DFT results

crystal  space group  theory  volume [Å³/atom]
Cu2Pt2NiAl5  Amm2, #38  DFT (PBEsol)  13.3
BaRuTeO6  P312, #149  DFT (PBEsol)  15.2